First-principles data

When triclinic Si20S39 (space group P1, no. 1) is calculated with r2SCAN+rVV10, the atomic volume is 21.8 Å3/atom. We ran DFT-r2SCAN on orthorhombic Zr4Fe7Si (space group Pnnm, no. 58) and found that its atomic volume is 14.9 Å3/atom. When rhombohedral MgZnTe2 (space group R3m, no. 160) is calculated with r2SCAN+rVV10, the atomic volume is 30.7 Å3/atom. We ran DFT-r2SCAN on orthorhombic Nb2PbB3 (space group Cmmm, no. 65) and found that its atomic volume is 14.1 Å3/atom. We ran DFT-r2SCAN on ZnRe2N4 (space group Pnnm) and found that its atomic volume is 10.9 Å3/atom. We ran r2SCAN+rVV10 on YInSe2 (space group R-3m) and found that its atomic volume is 28.0 Å3/atom. When Ti7Ta5Pd16 (space group P4/mmm) is calculated with DFT-r2SCAN, the atomic volume is 15.7 Å3/atom. We ran DFT-r2SCAN on La3AsS3 (space group R3c) and found that its atomic volume is 24.9 Å3/atom.